We ran r2SCAN meta-GGA on a (10-1)-oriented surface of Rb3AsTeSeS2 in P21/c (remark: perhaps lowered by a distortion) and found that its E_surf is 0.3 J m⁻².
When Cr2ZnN in P63/mmc (double counting: following, bands: r2scan, kelvin: 600) is calculated with r²SCAN+DMFT at 600 K, the magnetic-ion share of the DMFT DOS at the gap edge where that share is smaller (0 if gapless or if a wide band sets the gap) is 0.00 %.
We ran r²SCAN+U on Mn3CrO6 in Ia-3 and found that its formation energy per atom is -2.1 eV/atom.
We ran r2SCAN meta-GGA on GaTi3N4 in P3m1 (spin-restricted) and found that its theoretical Eg is 0.0 eV.